| Formula | Space group | Method | Vibrational free energy (50 K) [meV/atom] | Vibrational free energy (100 K) [meV/atom] | Vibrational free energy (200 K) [meV/atom] | Vibrational free energy (298 K) [meV/atom] | Vibrational free energy (600 K) [meV/atom] | Vibrational free energy (1000 K) [meV/atom] |
|---|---|---|---|---|---|---|---|---|
| orthorhombic Ba(SCN)Cl·H2O | Pnma | r2SCAN+rVV10 | 123 | 120 | 106 | 84 | -17 | -200 |
| cubic Cs3(NH3)4F3 | I-43d | DFT (r2SCAN) | 196 | 194 | 182 | 164 | 84 | -62 |